At the r2SCAN-L level, HfTi3O8 in Immm (+0.8% [100] uniaxial strain) shows a calculated smallest valence-to-conduction band gap at the same k-point of 2.276 eV.